Computed values

r²SCAN gives tetragonal MgZnO2 [I4_1/amd] a V/N of 10 Å^3/atom.